Formula; Space group; System; Functional; Ionization potential [eV]
(110)-oriented monoclinic scandium zirconium oxide Sc2Zr2O7 surface; C2/m; 10.6 Å film; PBEsol; 6.85
(110)-oriented cubic rubidium lithium aluminum hydride Rb2LiAlH6 surface; Fm-3m; 11.3 Å film; r²SCAN+D4+SOC; 4.48